Computed values

Ga2AlSb3 [Pm, monoclinic], +1% uniaxial strain along [001]
functional: HSE06@PBE
calculated band gap Eg: 0.86 eV

ordered LiTa0.5Nb0.5O3 [P4/m, tetragonal]
functional: MACE-MPA-0 (machine-learned potential)
remark: without LO-TO splitting
highest-frequency Γ mode without LO–TO splitting: 873 1/cm

titanium nitride (TiN), +3% biaxial strain in the (110) plane
functional: GGA-PBEsol
lowest ω_opt(Γ) (< 0 if imaginary): 442.4 1/cm

KSc2TaO6 [P4mm, tetragonal]
functional: RPBE
effective mass of electrons: 3.24 m_0

ordered Cs0.5K0.5YCdN2 [I-42m, tetragonal], -0.8% biaxial strain in the (001) plane
functional: GGA-PBEsol
a-axis lattice constant: 5.850 Å
unit cell dimension c: 13.30 Å
mass per unit volume: 4.600 g/cm³
⟨dNN⟩: 2.434 Å
shortest center-to-vertex distance in the K coordination polyhedron: 3.093 Å
largest K–ligand distance in the first coordination shell: 3.257 Å

W5Co [Cmmm, orthorhombic]
functional: GGA-PBEsol
average DOS within approximately ±0.2 eV of the Fermi level: 0.907 states/eV per atom
spin polarization ratio near the Fermi energy: -18.71 %
largest atomic spin magnetic moment: 1.237 μ_B

HfTi2N3 [P-3m1, trigonal]
functional: SCAN
mean atomic volume: 10.1 Å³/atom

ordered TaS0.5Se1.5 [P3m1, trigonal]
functional: PBE+D3(BJ)
average DOS within approximately ±0.2 eV of the Fermi level: 0.769 states/eV per atom